We ran DFT-r2SCAN on tetragonal Ba4Ru3O10 in No. 139 and found that its DOS at the Fermi level is 0.19 per eV per atom. When orthorhombic V12AlSn3 in No. 47 is calculated with DFT-r2SCAN, the plasma frequency ωp is 1.24 eV, the Fermi velocity vF (rms) is 1.15 ×10⁵ m/s, the ρ0 × λ is 39.9 ×10⁻¹⁶ Ω m², the minimum unscreened plasma frequency is 1.04 eV, the max. plasma freq. is 1.44 eV and the electrical resistivity times electron mean free path (ρ·λ) for transport along the best axis is 31.5 ×10⁻¹⁶ Ω m². We ran DFT-r2SCAN on rhombohedral Cu6Ga in No. 148 and found that its Re εr at 633 nm wavelength is -14 and its imaginary dielectric function ε2(633 nm) is 6.3. We ran DFT-r2SCAN on tetragonal La4CuZn3 in No. 123 and found that its reflectance at 450 nm is 63 %, its reflectance at 550 nm is 61 %, its reflectance at 633 nm is 57 % and its reflectance at 650 nm is 57 %. When Na10SrSn12 in I-43m is calculated with DFT-r2SCAN, the E(VB) − E(VB−1) is 0.00 eV. We ran DFT-r2SCAN on orthorhombic Ba3AgIn2 in No. 65 and found that its In 5p electron count per atom (filled states) is 2.7 and its centroid of the occupied In 5p PDOS (EF = 0) is -1.10 eV. When orthorhombic LaAl3 in No. 63 is calculated with DFT-r2SCAN, the reflectance at 450 nm is 59 %, the reflectance at 550 nm is 60 %, the reflectance at 633 nm is 60 % and the reflectance at 650 nm is 60 %. When RbPaCl6 in R-3m is calculated with r2SCAN+rVV10, the calculated density is 3.54 g/cc. When NaLiY2S4 in Imma is calculated with DFT-r2SCAN, the ⟨V_Bader⟩(Na) is 8.8 Å^3, the ⟨V_Bader⟩(Li) is 4.2 Å^3, the ⟨V_Bader⟩(Y) is 14.2 Å^3 and the ⟨V_Bader⟩(S) is 32.9 Å^3. When orthorhombic ThV2O6(SeO3) in No. 57 is calculated with DFT-r2SCAN, the compression modulus is 108 GPa. We ran r2SCAN+rVV10 on orthorhombic CsRb2Cl3 in No. 71 and found that its E(VB) − E(VB−1) is 0.00 eV. We ran r2SCAN+SOC on Cd(BF4)Br in C2/m and found that its valence-band spin splitting Δv is 0.00 meV, its α (VB spin splitting) is 0.00 eV Å, its conduction-band spin splitting is 0.00 meV and its linear spin-splitting coefficient of the conduction band is 0.00 eV Å. We ran r2SCAN shifted to the HSE06 gap on monoclinic Nb2CoIrSn2 in No. 6 and found that its real part of the refractive index for E ∥ b at 589 nm is 6.12, its n (λ = 589 nm, E at 21° to a) is 6.15 and its refractive index (589 nm, 31° from c) is 6.22. When orthorhombic LiTlTeSe3 in No. 63 is calculated with r2SCAN+rVV10, the Fermi-level density of states g(EF) in the presence of SOC is 0.15 per eV per atom. When cubic ordered Cd0.25Zn0.75Se in No. 215 is calculated with DFT-r2SCAN, the compression modulus is 61 GPa. We ran DFT-r2SCAN on cubic YAgAu2 in No. 225 and found that its ⟨V_Bader⟩(Y) is 14.2 Å^3, its ⟨V_Bader⟩(Ag) is 18.6 Å^3 and its ⟨V_Bader⟩(Au) is 24.0 Å^3.